InGaZnO4 (amorphous, low density, 4.75 g/cm³), O atom (bonded to 1 In and 2 Zn; 2.90 Å from the defect) at an O vacancy holding two H (charge 0; as two H on metals; the missing O was bonded to 1 In, 1 Ga and 1 Zn; nearest metals Ga at 2.0 Å, Zn at 2.2 Å, In at 2.2 Å, Ga at 3.0 Å and Zn at 3.7 Å)
functional: r2SCAN meta-GGA
remark: not checked against measurements; a learned potential made the glass; with the core hole its sign may differ
initial-state O 1s binding-energy shift (relative to its element's mean in the defect-free film): -0.58 eV
initial-state O 1s binding-energy shift (relative to the same atom without the defect): 0.04 eV